Computed values

beta-Si3N4 [P6_3/m], interstitial hydrogen (H_i), charge -1, Cs symmetry, atom: the defect's H, with 2 Si as neighbours by r²SCAN -> Si–H–Si bond angle 108 °
gas-phase reaction ZnCl(OSiMe3) → ZnCl + OSiMe3 by r2SCAN-D4//PBE0-D3(BJ) (remark: not checked against measurements) -> enthalpy of bond dissociation at 298 K 402.9 kJ mol⁻¹